Computed values

wet-etch step in which the Ge-O bond of the SiGe oxide model Ge(OH)3-OSiH3 is acid-hydrolyzed with aqueous H3O⁺, no further explicit waters, etchant at 1 mol/L, associative path by DLPNO-CCSD(T)/CBS//B3LYP-D4 plus ωB97M-V/SMD solvation (remark: this method missed its lab check; the vibrations don't confirm a saddle; with so few waters the separated reactants lie too high, so the etchant seems too reactive) -> ΔG‡(TS2) with respect to the separated reactants for Ge–O bond scission at 25 °C 48.3 kJ mol⁻¹